Calculated properties

tetragonal Ti4CuAl5 (P4/mmm, no. 123)
functional: r²SCAN+rVV10
calculated bandgap: 0.00 eV

rhombohedral B5P2As2Sb (R3m, no. 160)
functional: PET-OMAD-S (machine-learned potential)
remark: without LO-TO splitting
highest optical phonon frequency at Γ: 775 1/cm

hexagonal HgScAu (P63/mmc, no. 194)
functional: r²SCAN
crystallographic density Dx: 12.36 g/cm^3
nearest-neighbor distance averaged over all atoms: 2.840 Å
cell parameter a: 4.823 Å
unit cell dimension c: 5.899 Å
min. NN distance for Au: 2.785 Å

V15Fe (Cmmm)
functional: r²SCAN
cell parameter a: 5.926 Å
unit-cell parameter b: 8.357 Å
unit cell dimension c: 8.410 Å
crystallographic density Dx: 6.538 g/cm^3
nearest-neighbor distance averaged over all atoms: 2.543 Å
shortest bond length from V to its first coordination sphere: 2.510 Å

rhombohedral MgCd6Se5Te2 (R3m, no. 160)
functional: PET-OMat-S (machine-learned potential)
formation energy from the elements: -0.64 eV per atom

Ga4TeSeS2, sheet, -1.5% uniaxial strain along a shortest lattice vector
functional: LDA
remark: doubtful
conduction band minimum below the vacuum level: 4.07 eV

FeRh2Ga (P4/mmm)
functional: PET-OMat-S (machine-learned potential)
polycrystalline shear modulus in the Voigt-Reuss-Hill approximation: 70.27 GPa
E_Hill: 186.5 GPa
elastic stiffness coefficient c11: 238.8 GPa
elastic stiffness coefficient c12: 148.9 GPa
elastic stiffness coefficient c13: 151.8 GPa
elastic stiffness coefficient c33: 237.0 GPa

rhombohedral Y3O (R-3c, no. 167)
functional: vdW-DF2
density of electronic states g(E) within roughly 0.2 eV on either side of the Fermi level: 1.063 states/eV per atom

MnCu3 (Pm-3m)
functional: revTPSS
remark: not the ground state
average volume per atom: 12.0 Å3/atom

D019 V3Sn (P63/mmc), -0.5% biaxial strain in the (0001) plane
functional: MS2
density of electronic states g(E) within roughly 0.2 eV on either side of the Fermi level: 1.125 states/eV per atom

tetragonal Hf2VIn (P4/mmm, no. 123), -0.5% (001) biaxial strain
functional: MACE-MPA-0 (machine-learned potential)
total energy per atom referenced to zero strain: 0.456 meV/atom
⟨σ∥⟩ (tension positive): -0.713 GPa

GeSiO4 (I41md), +1.5% biaxial strain in the (001) plane
functional: GGA-PBEsol
remark: without LO-TO splitting
highest optical phonon frequency at Γ: 851 1/cm

hafnon (hafnium orthosilicate), ε_[001] = +1%, uniaxial
functional: GGA-PBEsol
total energy per atom referenced to zero strain: 1.272 meV/atom
uniaxial stress (tension positive): 3.862 GPa

La4Cu4O4SSe3 (P4mm), +0.8% uniaxial strain along [110]
functional: evGW0@PBEsol
calculated bandgap: 2.69 eV

α-LiNbWO6
functional: MS2
hole effective mass (harmonic mean over directions): 2.688 mₑ
optical transition energy (median): 5.792 eV

cubic MoPt3 (Pm-3m, no. 221), +0.75% (001) biaxial strain
functional: HSE06
average volume per atom: 15.4 Å3/atom